compound & space group & case & method & remark & result \\
\hline
amorphous HfO$_{2}$ surface at a coverage of 6.7 OH per nm² & - & N atom (bonded to H and 2 C; donating an H bond to O) of intact adsorbed imidazole, adsorbate coverage of 0.84 per nm² & r²SCAN on r²SCAN+rVV10 geometries & one small patch, and a learned potential made the glass & Bader charge on N in the ground state -1.38 e; Bader atomic charge q(N) in the core-hole final state, hole charge counted -1.35 e; ΔN$_{Bader}$ of the adsorbate (core-hole state minus ground state, overestimates charge transfer) 0.15 \\
wurtzite AlN & P63mc & vacancy of Al next to interstitial H, charge -2 & DFT-r2SCAN & - & Bader effective charge of an individual N atom at a distance of 1.5 Å from the defect center -2.10 e; average net Bader charge of 2 nitrogen atoms at a distance of 2.3 Å from the defect centre -2.33 e; Bader effective charge of an individual N atom at a distance of 2.4 Å from the defect center -2.34 e; average net Bader charge of 3 aluminum atoms at a distance of 2.7 Å from the defect centre 2.40 e; Bader effective charge of an individual N atom at a distance of 3.0 Å from the defect center -2.40 e; Bader effective charge of an individual Al atom at a distance of 3.0 Å from the defect center 2.40 e \\
bare GaN(10-10) & - & surface N atom (bonded to H and 3 Ga; level with the adsorbate-free surface's top heavy atom) beside reacted HBr (split into Br (on Ga) and H (on N)), coverage 1.01 per nm² & r²SCAN on r²SCAN+rVV10 geometries & other products may be lower & Bader charge on N in the ground state -1.50 e; Bader atomic charge q(N) in the core-hole final state, hole charge counted -1.33 e \\
(0001)-oriented β-Si$_{3}$N$_{4}$ with surface concentrations of 6.0 × 10¹⁴ OH/cm² and 6.0 × 10¹⁴ NH/cm² & - & surface N atom (bonded to 2 Si, and to F of the adsorbate; accepting an H bond from O; 1.4 Å below the adsorbate-free surface's top heavy atom) beside reacted F2 (split into HF (with H from the slab, with no bond to the surface) and F (on N)), adsorbate coverage of 0.67 per nm² & r²SCAN on r²SCAN+rVV10 geometries & the surface is metastable, as it has a lower form; other products may be lower & Bader charge on N in the ground state -1.23 e \\
(101) surface of α-cristobalite SiO$_{2}$ with a single-silanol density of 4.9 nm⁻² & - & N atom (in C7H12HfNO2; bonded to 2 C and Hf; accepting an H bond from O) of the adsorbed product of the step O-Hf(C5H5)(NMe2)2* + H2O2 → O-Hf(C5H5)(NMe2)(OOH)* + HNMe2 (earlier: HfCp(NMe2)3 binds at O-H and loses NMe2 as HNMe2), adsorbate coverage of 0.61 per nm² & r²SCAN on r²SCAN+rVV10 geometries & the product may have lower forms & Bader charge on N in the ground state -1.30 e; Bader atomic charge q(N) in the core-hole final state, hole charge counted -1.20 e; ΔN$_{Bader}$ of the adsorbate (core-hole state minus ground state, overestimates charge transfer) 0.14 \\
bare (0001)-oriented ruthenium surface & - & N atom (in NH2; bonded to 2 H, and to 2 Ru of the surface; one of 2 alike) of the adsorbed product of the step N2H4 → NH2* + NH2* (N2H4 dissociates at its N-N bond), adsorbate coverage of 0.99 per nm² & r²SCAN on r²SCAN+rVV10 geometries & the product may have lower forms & Bader charge on N in the ground state -1.15 e; Bader atomic charge q(N) in the core-hole final state, hole charge counted -1.24 e; ΔN$_{Bader}$ of the adsorbate (core-hole state minus ground state, overestimates charge transfer) 0.62 \\
Si2N2O & Cmc21 & F on O's site next to N on O's site, charge 0 & DFT-r2SCAN & - & average net Bader charge of 2 nitrogen atoms at a distance of 3.7 Å from the defect centre -2.30 e; average net Bader charge of 2 nitrogen atoms at a distance of 3.8 Å from the defect centre -2.31 e \\
InGaZnO$_{4}$ & P2/m & N–vacancy complex (N$_{O}$–Va$_{O}$), Ga and Zn ordered in rows, charge -1, on the O site with 2 Ga at 1.88 to 2.15 Å and 2 Zn at 1.97 Å and the O site with 2 Ga at 1.90 Å and 2 Zn at 1.99 to 2.34 Å, atom: N with 2 Ga at 1.86 to 1.90 Å and 2 Zn at 1.95 to 2.03 Å, part of the defect & DFT-r2SCAN & - & ground-state Bader charge of N -1.55 e \\
Si(100)-(2×1), with one NH2 and one H on each dimer, and every NH2 on the same side of the row & - & surface N atom (bonded to 2 H and Si, and to Si of the adsorbate; donating an H bond to N; level with the adsorbate-free surface's top heavy atom) beside intact adsorbed SiH2Cl2, coverage 0.85 per nm² & r²SCAN on r²SCAN+rVV10 geometries & at best metastable, as a reacted form is lower & Bader charge on N in the ground state -1.70 e; Bader atomic charge q(N) in the core-hole final state, hole charge counted -1.47 e \\
bare (110)-oriented molybdenum surface & - & N atom (bonded to 2 C and Ti) of intact adsorbed Ti(NMe2)4, adsorbate coverage of 0.89 per nm² & r²SCAN on r²SCAN+rVV10 geometries & - & Bader charge on N in the ground state -1.23 e \\
β-Ga$_{2}$O$_{3}$ & C2/m & N on the O site (N$_{O}$), charge +1, on the O site with 3 Ga at 1.84 to 1.94 Å, atom: N with 1 O at 1.56 Å and 3 Ga at 1.96 to 2.04 Å, part of the defect & DFT-r2SCAN & - & ground-state Bader charge of N -0.88 e \\